Computed values

- Y₃Al₅O₁₂ garnet, Mg dopant on an Y site: DD-RSH-CAM distance of the Mg atom from the lattice site, charge +1 0.65 Å